Calculated properties

Compound; Space group; Theory; Resistivity times mean free path along worst axis [×10⁻¹⁶ Ω m²]
tetragonal Ru-Rh-Pt compound RuRh5Pt2; I4/mmm; r²SCAN; 6.85
monoclinic ordered IrGe0.5Si0.5; P21/c; r²SCAN; 30.3
orthorhombic Zr-Rh-Ir compound Zr3Rh2Ir; Cmmm; r²SCAN; 9.35
Sr2ScPd4Ge3; P-4m2; r²SCAN; 45.8